First-principles data

Al2Ti (P63/mmc), vanadium-for-titanium substitution, 1-in-12 replacement
functional: DFT-HSE06
substitution energy: 0.97 eV